Relaxed structures from a DFT study of interstitial O near the interface of HfO2 on Si(001)

They can include metastable forms and reference structures, such as a clean host or a free molecule. Learned potentials proposed many of the starting structures, and made any amorphous part.

A periodic cell (H4Hf39O91Si104, charge -2), relaxed in r2SCAN:
238
Lattice="10.8885 0 0 0 10.8885 0 -0.3885 -0.5417 31.6355" pbc="T T T"
O 1.411 9.335 0.155
O 1.163 4.104 0.264
Si 7.613 8.437 0.411
Si 0.214 10.433 0.428
Si 5.235 10.721 0.368
Si 2.408 3.071 0.562
Si 7.384 3.388 0.574
Si 5.772 5.127 0.677
Si 10.861 5.162 0.668
Si 2.436 8.187 0.721
Si 6.298 1.592 1.566
Si 1.251 1.296 1.7
Si 9.437 9.343 1.726
Si 9.264 4.004 1.918
Si 3.965 4.164 1.92
Si 6.694 6.845 1.93
Si 3.937 9.488 1.932
Si 1.18 6.695 1.986
O 7.509 0.671 2.143
Si 2.556 0.003 3.214
Si 10.712 2.572 3.154
Si 5.19 2.72 3.281
Si 2.603 5.429 3.321
Si 8.051 5.471 3.301
Si 5.302 8.136 3.292
Si 10.7 8.062 3.255
Si 8.257 10.655 3.273
Si 3.908 1.304 4.639
Si 9.449 1.253 4.642
Si 1.2 3.979 4.552
Si 6.658 4.048 4.595
Si 1.194 9.488 4.57
Si 6.716 9.464 4.619
Si 3.943 6.786 4.675
Si 9.405 6.754 4.699
Si 5.33 -0.047 5.948
Si 8.035 2.651 5.928
Si 10.777 -0.076 6.013
Si 2.551 2.664 5.978
Si 5.306 5.394 5.993
Si 10.783 5.357 5.967
Si 2.557 8.143 5.97
Si 8.029 8.113 6.016
Si 6.672 1.311 7.329
Si 3.926 4.032 7.344
Si 9.395 4.011 7.307
Si 1.23 6.743 7.344
Si 3.952 9.487 7.311
Si 1.224 1.302 7.359
Si 6.67 6.754 7.355
Si 9.387 9.473 7.372
Si 2.602 -0.051 8.668
Si 8.017 -0.047 8.705
Si 5.304 2.664 8.684
Si 10.742 2.669 8.682
Si 2.586 5.397 8.713
Si 8.054 5.391 8.654
Si 5.29 8.113 8.675
Si 10.746 8.095 8.701
Si 3.926 1.299 10.048
Si 6.687 4.057 10.008
Si 1.248 9.474 10.025
Si 9.388 1.324 10.052
Si 1.207 4.024 10.066
Si 9.39 6.724 10.064
Si 3.962 6.756 10.07
Si 6.631 9.472 10.057
Si 5.259 -0.054 11.403
Si -0.103 -0.035 11.351
Si 2.572 2.652 11.409
Si 8.041 2.726 11.365
Si -0.128 5.389 11.431
Si 5.336 5.376 11.392
Si 2.592 8.121 11.39
Si 7.978 8.065 11.373
Si 9.384 9.47 12.604
Si 6.603 1.411 12.65
Si 3.972 4.004 12.738
Si 1.22 1.299 12.807
Si 9.395 4.038 12.811
Si 1.285 6.736 12.761
Si 6.656 6.706 12.82
Si 3.91 9.466 12.809
Si 8.015 0.025 13.789
Si -0.169 8.123 13.942
Si 5.293 2.67 14.136
Si 2.689 5.381 14.093
Si 5.25 8.059 14.14
Si 2.564 -0.049 14.194
Si -0.095 2.703 14.17
Si 8.025 5.352 14.205
Si 6.702 9.589 15.141
Si 9.253 1.301 15.289
Si 9.501 6.755 15.399
Si 1.131 9.403 15.42
Si 1.343 4.08 15.52
Si 3.982 1.284 15.576
Si 6.615 4.002 15.602
Si 3.955 6.693 15.638
Si 8.142 8.334 16.395
Si 10.343 10.588 16.525
Si 2.01 7.601 16.626
Si 5.58 -0.028 16.733
Si 0.367 5.862 16.689
Si 7.7 2.271 16.763
Si 2.94 2.957 16.886
Si 5.172 5.182 17.09
O 9.198 9.476 17.2
O 6.657 1.091 17.342
O 7.029 7.635 17.328
O 4.065 3.997 17.614
O 10.608 0.42 18.004
H 8.406 2.818 17.952
H 2.205 8.049 18.027
O 5.034 9.874 17.969
O -0.01 5.416 18.21
O 2.38 2.339 18.312
O 5.767 5.748 18.526
Hf 5.988 7.999 18.984
Hf 9.229 10.231 19.273
Hf 0.991 1.392 19.427
O 7.709 8.995 19.407
O 1.68 10.297 19.541
O 3.919 7.892 19.575
Hf 3.687 9.997 19.683
O 10.58 2.842 19.778
O 8.085 0.896 19.875
O 4.317 1.068 19.926
Hf 10.122 4.867 19.936
O 8.587 6.166 19.852
O 5.96 3.016 20.029
Hf 3.918 3.177 20.13
O 10.108 8.756 20.299
Hf 6.823 4.973 20.408
O 2.469 4.57 20.464
O 8.496 3.782 20.613
O 5.481 9.752 20.633
O 6.514 7.141 20.724
O 10.485 0.384 20.769
Hf 6.242 0.923 20.754
O 4.807 5.076 21.023
O 2.071 1.973 21.055
Hf 3.34 6.63 21.117
Hf 8.373 7.859 21.157
Hf 9.211 2.023 21.348
O 0.338 5.285 21.532
Hf 0.858 9.594 21.463
O 1.516 7.656 21.569
O 2.952 10.081 21.629
O 7.618 9.909 21.893
O 7.321 1.957 22.167
O 4.021 2.909 22.203
Hf 1.665 3.814 22.257
O 4.42 7.674 22.322
O 9.135 6.365 22.422
O -0.231 2.833 22.55
O 6.895 4.967 22.469
O 5.247 0.511 22.638
Hf 3.202 0.897 22.709
Hf 5.693 9.133 22.734
O 3.028 5.443 22.92
O 10.183 8.749 22.855
Hf 0.158 6.774 22.987
Hf 5.013 4.537 23.185
O 7.403 7.97 23.24
O 1.061 -0.233 23.255
O 9.21 0.783 23.414
O 2.036 2.272 23.672
Hf 8.616 9.764 23.711
Hf 7.829 6.017 24.006
Hf 0.206 1.496 24.079
Hf 6.797 1.504 24.077
O 0.857 5.052 24.056
O 1.639 7.74 24.335
O 5.991 3.259 24.355
O 6.662 10.374 24.426
O 3.3 -0.225 24.472
O 5.72 5.998 24.504
O 4.964 8.609 24.741
O 9.936 6.665 24.841
Hf 2.614 5.999 24.934
O 3.66 4.243 25.084
O 8.538 4.431 25.228
Hf 1.654 9.595 25.245
O 0.245 2.873 25.543
O 5.127 1.366 25.589
O 8.841 9.629 25.709
O 0.72 0.418 25.791
O 7.984 1.524 25.78
Hf 10.514 4.819 25.77
O 7.649 7.061 25.828
Hf 4.775 10.299 25.876
Hf 5.672 7.274 26.075
Hf 4.365 3.008 26.411
O 1.413 5.678 26.544
O 3.662 6.85 26.463
Hf 9.409 7.785 26.565
O 0.336 8.732 26.707
O 3.047 9.505 26.756
Hf 7.798 3.29 26.866
O 5.935 4.173 26.9
O 6.22 9.211 27.046
Hf 7.996 -0.136 27.318
Hf 0.472 1.83 27.361
O 2.512 2.687 27.357
O 9.777 3.396 27.371
O 9.898 6.009 27.519
O 4.487 0.334 27.927
O 9.806 0.509 27.878
O 7.076 1.695 28.036
Hf 2.366 6.683 28.109
O 6.136 6.73 28.092
O 8.895 8.908 28.215
O 1.424 0.223 28.541
O 3.684 5.254 28.587
Hf -0.081 9.723 28.699
O 4.744 2.956 28.822
O 7.821 4.339 28.75
Hf 3.106 9.929 28.799
Hf 5.851 4.903 28.887
Hf 10.115 4.644 29.031
O 1.618 8.464 28.982
O 0.539 2.985 29.094
O 6.908 -0.457 29.203
Hf 2.514 3.622 29.17
O 1.228 5.38 29.189
O 4.321 8.361 29.159
Hf 6.313 8.471 29.174
Hf 5.615 1.157 29.292
O 4.274 -0.149 30.536
O 7.438 7.402 30.513
O 10.238 10.192 30.545
H 7.25 2.561 30.731
O 2.786 2.432 30.759
O 5.23 5.069 30.768
O 9.788 5.12 30.924
H 2.719 6.975 31.204
O 6.057 9.084 31.605

A periodic cell (H4Hf39O91Si104), relaxed in HSE06:
238
Lattice="10.8885 0 0 0 10.8885 0 -0.3885 -0.5417 31.6355" pbc="T T T"
O 1.152 4.122 0.314
O 1.145 9.303 0.277
Si 0.344 10.721 0.279
Si 7.5 8.323 0.433
Si 5.291 10.692 0.434
Si 2.427 3.129 0.577
Si 10.838 5.173 0.663
Si 2.285 8.23 0.743
Si 7.4 3.132 0.809
Si 5.808 4.933 0.753
O 9.773 10.541 0.943
Si 1.335 1.376 1.732
Si 6.447 1.3 1.892
Si 9.267 4.015 1.941
Si 6.607 6.749 1.948
Si 9.036 9.412 1.866
Si 3.856 9.497 1.905
Si 3.944 4.147 1.974
Si 1.071 6.729 2.013
Si 10.687 2.575 3.149
Si 2.533 0.016 3.236
Si 10.554 8.147 3.227
Si 5.147 2.655 3.31
Si 2.518 5.436 3.32
Si 8.009 5.455 3.319
Si 5.189 8.097 3.26
Si 7.815 10.826 3.272
Si 1.093 9.523 4.539
Si 9.289 1.283 4.554
Si 1.122 3.993 4.559
Si 6.579 4.049 4.591
Si 6.512 9.469 4.644
Si 3.828 1.319 4.688
Si 3.835 6.794 4.67
Si 9.321 6.799 4.689
Si 10.636 -0.044 5.945
Si 7.957 2.679 5.924
Si 2.448 8.17 5.95
Si 5.197 -0.047 6.006
Si 2.461 2.692 5.989
Si 5.217 5.403 5.971
Si 10.7 5.39 5.954
Si 7.918 8.148 5.989
Si 1.101 1.32 7.313
Si 6.597 1.323 7.317
Si 3.85 4.047 7.335
Si 9.311 4.042 7.289
Si 1.146 6.764 7.329
Si 6.574 6.773 7.323
Si 3.822 9.491 7.329
Si 9.295 9.494 7.337
Si 7.962 5.415 8.636
Si 2.479 -0.026 8.657
Si 7.944 -0.032 8.698
Si 5.229 2.681 8.676
Si 10.658 2.696 8.664
Si 2.511 5.417 8.703
Si 5.199 8.127 8.665
Si 10.657 8.121 8.68
Si 3.839 1.315 10.021
Si 9.318 1.345 10.032
Si 1.134 4.038 10.043
Si 6.612 4.073 9.993
Si 9.305 6.746 10.036
Si 1.154 9.491 10.012
Si 6.553 9.483 10.031
Si 3.888 6.769 10.057
Si 5.184 -0.04 11.386
Si 10.712 -0.011 11.353
Si 2.501 2.674 11.399
Si 7.978 2.748 11.355
Si 5.265 5.394 11.388
Si 10.681 5.406 11.41
Si 2.519 8.149 11.376
Si 7.9 8.084 11.366
Si 6.544 1.423 12.625
Si 9.311 9.487 12.589
Si 3.898 4.027 12.724
Si 1.204 6.764 12.728
Si 1.158 1.32 12.796
Si 9.331 4.056 12.797
Si 6.587 6.725 12.81
Si 3.846 9.481 12.793
Si 7.955 0.045 13.803
Si 10.655 8.145 13.952
Si 5.24 2.696 14.123
Si 2.616 5.413 14.09
Si 5.188 8.083 14.14
Si 2.512 -0.031 14.189
Si -0.154 2.726 14.166
Si 7.968 5.372 14.201
Si 6.658 9.591 15.143
Si 9.216 1.317 15.292
Si 9.445 6.764 15.407
Si 1.092 9.412 15.415
Si 3.941 1.303 15.548
Si 1.29 4.09 15.507
Si 6.568 4.024 15.59
Si 3.898 6.717 15.628
Si 8.098 8.35 16.423
Si 10.308 10.599 16.547
Si 1.96 7.612 16.64
Si 5.534 -0.009 16.731
Si 0.318 5.863 16.704
Si 7.658 2.296 16.763
Si 2.901 2.966 16.87
Si 5.129 5.206 17.094
O 9.163 9.49 17.188
O 6.612 1.117 17.301
O 6.963 7.667 17.319
O 4.019 4.018 17.549
O 4.991 9.907 17.948
O 10.588 0.415 18.008
H 8.355 2.838 17.953
H 2.153 8.04 18.043
O -0.029 5.414 18.212
O 2.343 2.315 18.256
O 5.727 5.756 18.514
Hf 5.985 8.006 19.035
Hf 9.235 10.228 19.303
Hf 1.004 1.398 19.444
O 7.739 8.967 19.401
O 1.689 10.304 19.524
O 3.921 7.906 19.564
Hf 3.696 10.012 19.695
O 10.582 2.837 19.769
O 8.097 0.894 19.884
O 4.34 1.076 19.938
O 8.592 6.141 19.85
O 5.988 3.015 20.037
Hf 10.13 4.855 19.965
Hf 3.956 3.183 20.2
O 10.128 8.749 20.302
Hf 6.85 4.957 20.446
O 2.508 4.579 20.476
O 8.523 3.773 20.649
O 5.517 9.74 20.599
O 6.537 7.122 20.734
O 10.504 0.38 20.766
Hf 6.258 0.918 20.771
O 2.107 1.994 21.04
O 4.839 5.068 21.048
Hf 3.359 6.629 21.126
Hf 8.401 7.845 21.166
Hf 9.23 2.009 21.372
O 0.372 5.282 21.535
Hf 0.878 9.585 21.458
O 1.541 7.653 21.556
O 2.967 10.078 21.613
O 7.66 9.877 21.88
O 7.339 1.938 22.191
O 4.06 2.9 22.226
Hf 1.692 3.823 22.275
O 4.446 7.683 22.313
O 9.174 6.36 22.416
O -0.196 2.831 22.537
O 6.929 4.939 22.494
O 5.27 0.478 22.625
Hf 3.224 0.875 22.717
Hf 5.734 9.116 22.742
O 3.063 5.461 22.917
O 10.228 8.749 22.852
Hf 0.196 6.778 22.988
O 1.122 -0.226 23.236
Hf 5.035 4.552 23.209
O 7.452 7.961 23.24
O 9.263 0.767 23.392
O 2.071 2.267 23.656
Hf 8.652 9.757 23.709
Hf 7.88 6.006 24.018
Hf 0.242 1.492 24.066
Hf 6.807 1.497 24.106
O 0.907 5.063 24.056
O 1.687 7.747 24.314
O 5.95 3.238 24.409
O 6.708 10.364 24.404
O 3.373 -0.253 24.456
O 5.793 5.987 24.516
O 5.037 8.576 24.747
O 9.983 6.663 24.836
Hf 2.65 6.023 24.943
O 3.704 4.281 25.052
O 8.595 4.423 25.231
Hf 1.722 9.602 25.218
O 0.295 2.88 25.514
O 5.179 1.32 25.601
O 0.794 0.424 25.75
O 8.878 9.615 25.705
O 8.012 1.525 25.771
Hf 10.57 4.825 25.77
O 7.714 7.043 25.84
Hf 4.847 10.258 25.879
Hf 5.742 7.248 26.103
Hf 4.466 3.028 26.333
O 3.726 6.831 26.479
O 1.471 5.694 26.553
Hf 9.469 7.781 26.561
O 0.403 8.737 26.658
O 3.119 9.491 26.744
Hf 7.887 3.283 26.888
O 6.018 4.159 26.921
O 6.273 9.167 27.056
Hf 8.088 -0.144 27.334
Hf 0.583 1.859 27.319
O 2.617 2.731 27.309
O 9.869 3.424 27.358
O 9.961 6.016 27.52
O 9.901 0.541 27.794
O 4.601 0.288 27.937
O 7.198 1.679 28.066
Hf 2.45 6.686 28.13
O 6.191 6.705 28.121
O 9.026 8.94 28.213
O 1.569 0.256 28.399
Hf 0.047 9.769 28.577
O 3.774 5.28 28.672
O 4.816 2.925 28.817
O 7.897 4.306 28.759
Hf 3.191 9.946 28.768
Hf 5.932 4.859 28.916
Hf 10.21 4.647 29.024
O 1.697 8.49 28.962
O 0.64 2.994 29.058
Hf 2.612 3.62 29.148
O 6.989 -0.495 29.203
O 1.309 5.38 29.191
O 4.363 8.366 29.176
Hf 6.343 8.449 29.188
Hf 5.718 1.141 29.285
O -0.264 -0.386 30.378
O 7.426 7.341 30.544
O 4.421 -0.068 30.623
O 2.809 2.487 30.789
O 5.403 4.83 30.832
O 9.81 5.117 30.906
H 7.224 2.244 30.966
H 2.543 7.045 31.203
O 5.979 8.969 31.6

A periodic cell (H4Hf39O91Si104, charge -1, net moment 1 μB), relaxed in HSE06:
238
Lattice="10.8885 0 0 0 10.8885 0 -0.3885 -0.5417 31.6355" pbc="T T T"
O 1.181 4.133 0.327
Si 7.534 8.386 0.316
O 1.251 9.278 0.253
Si 0.184 10.502 0.393
Si 5.276 10.651 0.38
O 8.229 0.546 0.571
Si 2.413 3.082 0.575
Si 7.375 3.295 0.687
Si 5.775 5.044 0.742
Si 10.87 5.189 0.688
Si 2.356 8.197 0.774
Si 8.943 10.056 1.264
Si 6.886 1.157 1.481
Si 1.244 1.311 1.712
Si 9.259 4.035 1.915
Si 6.702 6.822 1.92
Si 3.887 9.516 1.928
Si 3.987 4.081 1.969
Si 1.099 6.738 2.048
Si 10.68 2.588 3.136
Si 2.54 0.029 3.234
Si 5.327 2.559 3.178
Si 5.26 8.123 3.247
Si 10.587 8.209 3.218
Si 2.568 5.401 3.313
Si 8.048 5.48 3.315
Si 7.937 10.799 3.288
Si 1.156 3.98 4.547
Si 6.617 4.027 4.54
Si 1.149 9.507 4.547
Si 3.924 1.339 4.609
Si 9.344 1.286 4.576
Si 3.9 6.783 4.637
Si 6.604 9.45 4.639
Si 9.392 6.816 4.665
Si 2.529 2.674 5.948
Si 7.994 2.687 5.916
Si 5.272 5.385 5.943
Si 10.741 5.382 5.942
Si 2.518 8.158 5.94
Si 5.257 -0.044 5.965
Si 10.701 -0.05 5.95
Si 7.981 8.122 5.996
Si 1.17 1.317 7.301
Si 6.636 1.323 7.301
Si 3.891 4.043 7.31
Si 9.357 4.036 7.284
Si 1.194 6.759 7.311
Si 6.62 6.752 7.314
Si 3.893 9.486 7.307
Si 9.341 9.494 7.332
Si 2.536 -0.039 8.642
Si 8.005 5.402 8.634
Si 7.981 -0.034 8.688
Si 5.264 2.676 8.661
Si 10.709 2.686 8.651
Si 2.551 5.408 8.688
Si 5.251 8.117 8.654
Si 10.703 8.114 8.668
Si 3.88 1.309 10.012
Si 9.359 1.34 10.02
Si 1.173 4.033 10.035
Si 6.647 4.063 9.987
Si 9.346 6.742 10.027
Si 3.926 6.764 10.043
Si 1.198 9.486 9.999
Si 6.594 9.477 10.026
Si 10.747 -0.021 11.343
Si 8.012 2.736 11.348
Si 5.219 -0.049 11.381
Si 2.535 2.664 11.391
Si 5.297 5.386 11.379
Si 10.715 5.398 11.404
Si 2.554 8.139 11.368
Si 7.938 8.076 11.361
Si 6.576 1.414 12.622
Si 9.344 9.481 12.586
Si 3.927 4.02 12.718
Si 1.233 6.759 12.723
Si 1.187 1.312 12.79
Si 9.357 4.049 12.791
Si 6.616 6.719 12.803
Si 3.873 9.474 12.788
Si 7.979 0.032 13.803
Si 10.681 8.138 13.952
Si 5.265 2.687 14.119
Si 2.638 5.403 14.083
Si 5.212 8.073 14.135
Si 2.534 -0.041 14.187
Si -0.132 2.716 14.16
Si 7.99 5.363 14.198
Si 6.674 9.584 15.145
Si 9.236 1.307 15.29
Si 9.46 6.76 15.405
Si 1.11 9.407 15.422
Si 3.958 1.298 15.546
Si 1.305 4.085 15.502
Si 6.585 4.018 15.591
Si 3.914 6.707 15.622
Si 8.107 8.34 16.428
Si 1.976 7.601 16.639
Si 10.318 10.589 16.555
Si 5.545 -0.016 16.734
Si 0.328 5.854 16.705
Si 7.675 2.287 16.759
Si 2.907 2.957 16.868
Si 5.135 5.197 17.093
O 9.171 9.48 17.194
O 6.63 1.107 17.298
O 6.973 7.657 17.324
O 4.024 4.009 17.545
O 10.581 0.412 18.015
H 8.371 2.828 17.951
H 2.172 8.025 18.043
O 4.996 9.904 17.952
O 2.33 2.309 18.247
O -0.031 5.409 18.212
O 5.722 5.753 18.515
Hf 5.978 8.002 19.034
Hf 9.222 10.232 19.311
Hf 0.996 1.401 19.45
O 7.725 8.97 19.403
O 1.681 10.306 19.53
O 3.914 7.908 19.569
Hf 3.688 10.016 19.705
O 10.57 2.837 19.772
O 8.082 0.898 19.893
O 4.332 1.08 19.936
O 8.584 6.14 19.857
Hf 10.119 4.854 19.967
O 5.978 3.017 20.056
Hf 3.944 3.187 20.218
O 10.113 8.754 20.31
O 2.494 4.582 20.479
Hf 6.841 4.957 20.465
O 5.504 9.745 20.61
O 8.513 3.773 20.66
O 6.527 7.12 20.734
O 10.491 0.383 20.769
Hf 6.245 0.918 20.787
O 2.091 1.997 21.045
O 4.824 5.071 21.056
Hf 3.344 6.634 21.136
Hf 8.385 7.852 21.178
Hf 9.217 2.008 21.386
O 0.355 5.288 21.537
Hf 0.862 9.591 21.47
O 1.526 7.658 21.562
O 2.952 10.082 21.621
O 7.65 9.882 21.88
O 7.327 1.933 22.21
O 4.033 2.909 22.237
Hf 1.675 3.831 22.285
O 4.436 7.685 22.316
O 9.155 6.365 22.424
O -0.213 2.839 22.545
O 6.914 4.936 22.506
O 5.242 0.482 22.633
Hf 3.197 0.878 22.736
Hf 5.717 9.127 22.756
O 3.038 5.466 22.925
O 10.213 8.754 22.859
Hf 0.177 6.781 22.999
O 1.097 -0.207 23.239
Hf 5.013 4.563 23.223
O 7.434 7.966 23.241
O 9.256 0.773 23.399
O 2.049 2.281 23.669
Hf 8.634 9.767 23.719
Hf 7.869 6.008 24.036
Hf 0.222 1.51 24.087
Hf 6.789 1.502 24.133
O 0.879 5.065 24.063
O 1.654 7.754 24.319
O 5.903 3.232 24.407
O 6.7 10.372 24.392
O 3.328 -0.229 24.473
O 5.78 5.995 24.514
O 5.003 8.606 24.739
O 9.958 6.665 24.843
Hf 2.617 6.031 24.963
O 3.684 4.297 25.072
Hf 1.667 9.607 25.243
O 8.572 4.43 25.26
O 0.273 2.892 25.538
O 5.168 1.319 25.632
O 8.845 9.626 25.711
O 0.756 0.441 25.772
O 7.995 1.534 25.786
Hf 10.557 4.839 25.796
O 7.692 7.062 25.837
Hf 4.779 10.268 25.907
Hf 5.716 7.266 26.092
Hf 4.443 3.034 26.353
O 3.7 6.873 26.459
O 1.454 5.714 26.571
Hf 9.449 7.792 26.575
O 0.359 8.76 26.665
O 3.045 9.529 26.756
Hf 7.878 3.282 26.931
O 6.008 4.139 26.929
O 6.203 9.158 27.051
O 2.595 2.712 27.331
Hf 8.051 -0.153 27.355
Hf 0.543 1.862 27.353
O 9.863 3.442 27.389
O 9.945 6.033 27.535
O 9.855 0.552 27.839
O 4.549 0.282 27.963
O 7.166 1.665 28.087
O 6.14 6.693 28.093
Hf 2.501 6.735 28.166
O 8.979 8.947 28.205
O 1.488 0.262 28.487
O 3.776 5.246 28.597
Hf -0.028 9.765 28.658
O 4.809 2.917 28.847
O 7.877 4.319 28.771
Hf 3.115 9.961 28.811
Hf 5.913 4.859 28.931
O 4.194 8.252 29.049
O 1.614 8.504 28.981
O 0.631 3.014 29.08
Hf 10.239 4.683 29.051
Hf 2.608 3.622 29.162
O 1.334 5.404 29.207
Hf 6.212 8.423 29.178
O 6.914 10.352 29.178
Hf 5.692 1.121 29.317
O 7.408 7.327 30.434
O 10.406 10.319 30.482
O 4.315 -0.161 30.56
O 2.789 2.45 30.779
H 7.256 2.576 30.823
O 5.292 4.946 30.817
O 9.846 5.148 30.926
H 2.629 7.002 31.245
O 5.809 8.819 31.446

A periodic cell (H4Hf39O91Si104, charge -2), relaxed in HSE06:
238
Lattice="10.8885 0 0 0 10.8885 0 -0.3885 -0.5417 31.6355" pbc="T T T"
O 1.135 4.146 0.334
O 1.149 9.338 0.299
Si 0.345 10.751 0.285
Si 5.422 10.843 0.289
Si 7.45 8.322 0.416
Si 7.371 3.093 0.504
Si 2.421 3.17 0.615
Si 5.83 4.919 0.739
Si 10.81 5.195 0.685
Si 2.31 8.287 0.786
O 9.757 10.558 0.908
Si 1.313 1.413 1.745
Si 9.142 4.01 1.829
Si 8.979 9.465 1.838
Si 3.924 9.603 1.835
Si 6.423 1.455 1.905
Si 6.565 6.766 1.947
Si 3.94 4.211 1.99
Si 1.048 6.776 2.013
Si 10.62 2.639 3.096
Si 2.545 0.039 3.21
Si 7.762 0.014 3.239
Si 5.157 8.154 3.231
Si 10.513 8.194 3.21
Si 5.124 2.726 3.346
Si 2.49 5.483 3.322
Si 7.995 5.473 3.279
Si 9.262 1.326 4.526
Si 1.077 4.03 4.531
Si 1.076 9.568 4.511
Si 6.56 4.113 4.596
Si 6.49 9.514 4.617
Si 3.795 1.365 4.682
Si 3.82 6.845 4.655
Si 9.284 6.831 4.664
Si 10.617 0.001 5.919
Si 7.933 2.719 5.909
Si 10.67 5.431 5.935
Si 2.422 8.211 5.932
Si 5.174 -0.007 5.988
Si 2.418 2.731 5.972
Si 5.198 5.459 5.969
Si 7.893 8.19 5.967
Si 1.073 1.358 7.303
Si 6.576 1.359 7.301
Si 3.824 4.085 7.312
Si 9.289 4.079 7.276
Si 1.124 6.799 7.311
Si 6.553 6.824 7.318
Si 3.801 9.53 7.313
Si 9.276 9.532 7.312
Si 2.458 0.011 8.643
Si 7.94 5.452 8.623
Si 7.924 0.001 8.681
Si 5.204 2.716 8.657
Si 10.633 2.732 8.656
Si 2.489 5.45 8.687
Si 5.175 8.169 8.658
Si 10.635 8.156 8.661
Si 3.822 1.347 10.009
Si 9.298 1.373 10.02
Si 1.116 4.069 10.031
Si 6.59 4.103 9.977
Si 3.869 6.799 10.044
Si 9.287 6.778 10.023
Si 1.136 9.522 9.996
Si 6.536 9.518 10.022
Si 10.693 0.014 11.342
Si 7.957 2.775 11.341
Si 5.168 -0.01 11.378
Si 2.483 2.702 11.389
Si 5.247 5.422 11.376
Si 10.663 5.434 11.399
Si 7.883 8.113 11.357
Si 2.5 8.176 11.363
Si 6.534 1.447 12.618
Si 9.298 9.51 12.585
Si 3.884 4.052 12.713
Si 1.189 6.788 12.717
Si 1.141 1.342 12.785
Si 9.313 4.078 12.785
Si 6.573 6.749 12.801
Si 3.831 9.503 12.78
Si 7.944 0.068 13.802
Si 10.64 8.161 13.949
Si 5.229 2.717 14.11
Si 2.602 5.436 14.079
Si 5.172 8.104 14.132
Si 2.496 -0.014 14.177
Si -0.172 2.746 14.157
Si 7.955 5.393 14.194
Si 6.65 9.605 15.137
Si 9.21 1.331 15.297
Si 9.436 6.775 15.409
Si 1.081 9.425 15.41
Si 3.935 1.315 15.527
Si 1.279 4.106 15.492
Si 6.556 4.039 15.581
Si 3.887 6.73 15.621
Si 8.085 8.359 16.421
Si 10.3 -0.283 16.551
Si 1.951 7.624 16.638
Si 5.522 0.002 16.722
Si 0.312 5.867 16.709
Si 7.645 2.311 16.76
Si 2.888 2.966 16.848
Si 5.115 5.211 17.088
O 9.153 9.495 17.181
O 6.596 1.133 17.289
O 6.948 7.672 17.308
O 4.002 4.02 17.518
O 4.978 9.914 17.926
O 10.595 0.394 18.016
H 8.333 2.857 17.955
H 2.151 8.055 18.039
O 2.316 2.283 18.205
O -0.019 5.403 18.215
O 5.716 5.75 18.506
Hf 6.005 7.978 19.059
Hf 9.258 10.199 19.32
O 7.776 8.92 19.398
Hf 1.032 1.379 19.452
O 1.715 10.284 19.519
O 3.943 7.885 19.568
Hf 3.724 9.995 19.697
O 10.602 2.812 19.762
O 8.119 0.866 19.886
O 4.375 1.058 19.933
O 8.615 6.098 19.853
Hf 10.157 4.823 19.98
O 6.03 2.99 20.051
Hf 4 3.162 20.25
O 10.159 8.718 20.311
O 2.55 4.56 20.485
Hf 6.889 4.92 20.482
O 5.558 9.71 20.575
O 8.561 3.74 20.68
O 6.568 7.082 20.739
O 10.531 0.352 20.767
Hf 6.285 0.88 20.788
O 2.141 1.983 21.03
O 4.879 5.037 21.071
Hf 3.395 6.603 21.148
Hf 8.43 7.818 21.184
Hf 9.259 1.97 21.396
O 0.409 5.259 21.536
Hf 0.912 9.558 21.465
O 1.581 7.626 21.558
O 3.001 10.047 21.607
O 7.71 9.835 21.87
O 7.373 1.886 22.214
O 4.099 2.864 22.247
Hf 1.723 3.803 22.292
O 4.485 7.662 22.32
O 9.216 6.335 22.419
O -0.164 2.808 22.535
O 6.974 4.898 22.512
O 5.293 0.425 22.62
Hf 3.248 0.829 22.747
Hf 5.771 9.091 22.786
O 3.1 5.427 22.933
O 10.284 8.727 22.864
Hf 0.241 6.75 23.006
O 1.172 -0.224 23.21
Hf 5.073 4.525 23.249
O 7.498 7.93 23.244
O 9.314 0.735 23.393
O 2.103 2.252 23.657
Hf 8.694 9.728 23.723
Hf 7.937 5.964 24.047
Hf 0.279 1.473 24.082
O 0.94 5.027 24.059
Hf 6.848 1.464 24.152
O 1.729 7.71 24.311
O 5.971 3.193 24.408
O 6.768 10.333 24.384
O 3.414 -0.27 24.463
O 5.855 5.957 24.519
O 10.025 6.631 24.84
O 5.085 8.557 24.752
Hf 2.685 5.985 24.98
O 3.764 4.259 25.094
Hf 1.752 9.565 25.238
O 8.643 4.39 25.258
O 0.336 2.858 25.522
O 5.231 1.276 25.649
O 0.832 0.403 25.739
O 8.905 9.578 25.707
O 8.053 1.497 25.789
Hf -0.268 4.802 25.799
O 7.767 7.009 25.847
Hf 4.848 10.218 25.948
Hf 5.793 7.213 26.123
Hf 4.522 2.988 26.397
O 3.775 6.827 26.464
O 1.519 5.68 26.575
Hf 9.52 7.754 26.581
O 0.432 8.724 26.635
O 3.116 9.466 26.731
O 6.096 4.101 26.94
Hf 7.955 3.24 26.964
O 6.279 9.078 27.044
Hf 0.635 1.837 27.338
O 2.661 2.687 27.317
Hf 8.134 -0.184 27.361
O 9.947 3.421 27.384
O 10.017 5.999 27.537
O 9.944 0.524 27.787
O 4.673 0.177 27.988
O 7.287 1.627 28.126
O 6.235 6.633 28.132
Hf 2.591 6.713 28.181
O 9.101 8.912 28.214
O 1.602 0.238 28.384
O 3.862 5.21 28.592
Hf 0.088 9.749 28.601
O 4.863 2.857 28.821
O 7.959 4.281 28.783
Hf 3.21 9.953 28.84
Hf 5.983 4.781 28.973
O 4.27 8.202 29.047
O 1.684 8.475 28.976
O 0.713 2.981 29.072
Hf 10.324 4.653 29.055
O 7.03 10.268 29.128
Hf 2.693 3.594 29.163
O 1.42 5.376 29.213
Hf 6.28 8.367 29.2
Hf 5.849 1.068 29.417
O -0.235 -0.358 30.375
O 7.421 7.306 30.54
O 4.12 -0.195 30.569
O 2.828 2.523 30.839
O 5.317 4.923 30.838
O 9.868 5.176 30.895
H 6.242 0.282 31.153
H 2.529 7.067 31.241
O 5.883 8.89 31.505
